DFT results

- diamond cubic Si, Zn_Si defect, total magnetic moment 2 μB for q = 0 and 1 μB for q = -1: HSE06 hybrid DFT (remark: the spin is unsure) transition level above valence band (0/-1) 0.30 eV, transition level below conduction band (0/-1) 0.83 eV; vs lab value: Si (Fd-3m): defect level above the valence band = 0.31 eV (for Zn, 300 K, acceptor), defect level below the conduction band = 0.5 eV (for Zn, acceptor, deep)
- gas-phase reaction SiCl4 + HI → SiCl3I + HCl: ωB97M-V//ωB97X-D3(BJ) (remark: this method missed its lab check on activation energies) activation enthalpy at 298 K (from separated reactants, singlet path) 183.9 kJ/mol
- hexagonal ZnO (P63mc) with Zr substituting for 2.78% of the Zn atoms (1.2×10²¹ cm⁻³), neutral dopants in a periodic supercell, undoped r2SCAN lattice parameters, without SOC: r2SCAN meta-GGA (remark: not checked against measurements) number of free electrons per dopant 2
- exchange reaction SiF4(g) + BH3(g) → SiHF3(g) + BH2F(g): CCSD(T)//ωB97X-D3(BJ) (remark: not checked against measurements) activation enthalpy at 298 K (from separated reactants, singlet path) 70.2 kJ/mol